formula  symmetry  method  C_abs/V of a small sphere in water (400–700 nm) [μm²/μm³]  C_abs/V of a small sphere in water (700–1350 nm) [μm²/μm³]
Ba3Bi2O  Cmcm, orthorhombic  r2SCAN+rVV10  18  15
Zr6CoNi  Amm2  r²SCAN  13  3.9
ScMn2CP  Cmcm, orthorhombic  r²SCAN  15  4.8
La4BiNSe2  Cmcm, orthorhombic  r2SCAN+rVV10  12  11
MgIn2Ga3  C2/c, monoclinic  r²SCAN  4.2  1.1
ZnInGaSn  F-43m  r²SCAN  2.3  0.72
La2CuAu3Ge4  P-4m2, tetragonal  r²SCAN  15  6.5
Ca2Ag2In3  C2/m, monoclinic  r²SCAN  19  4.8
CaRh2Ge  P6_3/mmc, hexagonal  r²SCAN  22  4.2
La2ZnIn3  Pmm2  r²SCAN  18  5.0
Ca3AgIn3Si2  P-62m, hexagonal  r²SCAN  14  3.8
TaCr2B6  P6/mmm, hexagonal  r²SCAN  15  3.6
SrMgSn3  I-4m2, tetragonal  r²SCAN  8.9  4.1
WMo4Si3  I4/mcm, tetragonal  r²SCAN  11  4.0
Sc4Sb2O  I4/mmm  r²SCAN  15  10
Zr2Ir3PtSi4  P-4m2, tetragonal  r²SCAN  14  4.5
VCr2Si  P4_2/mmc, tetragonal  r²SCAN  8.4  2.7
NbNi12Sn3  P4/mmm  r²SCAN  15  2.9
Sc5Cu2  C2/c, monoclinic  r²SCAN  20  5.1
YRhGe3  Pmn21  r²SCAN  14  4.3
Li2TiTaIr2Ga2  P-4m2  r²SCAN  7.4  0.97
ScHf2Ti3N6  C2/m, monoclinic  r²SCAN  46  2.6
NbPt2  Immm, orthorhombic  r²SCAN  9.3  4.0
Na3CeF8  Pm-3m  r²SCAN  0.84  2.7
LaCF  C2/m, monoclinic  r²SCAN  28  12
Mg4NiRh  I422, tetragonal  r²SCAN  20  6.5
MgZr12Al3  P4/mmm, tetragonal  r²SCAN  14  4.2
CsMo3S3  P63/m  r²SCAN  4.9  0.87
CaMnCoC2  I-4m2, tetragonal  r²SCAN  19  7.9
VGaAl  Cmmm, orthorhombic  r²SCAN  10  5.2
LaNbPO  P4/nmm, tetragonal  r²SCAN  13  5.9
BaPd4B  P6/mmm, hexagonal  r²SCAN  17  6.7